Computed values

[r2SCAN+D3(BJ)] HgCdO2 (space group P21/c, monoclinic), SL with (m, n) = (2, 2): avg. distance from Hg to its 2 NNs = 2.097 Å, avg. distance from Cd to its 2 NNs = 2.348 Å